- molybdenum trifluoride (MoF₃) [R-3c]: r2SCAN+U net magnetization μ_0M due to spin canting 66.7 mT